Computed values

orthorhombic Fe-Mo-Co compound FeMo5Co [Amm2] by MACE-MPA-0 (machine-learned potential) => cell volume per atom 14.5 Å³/atom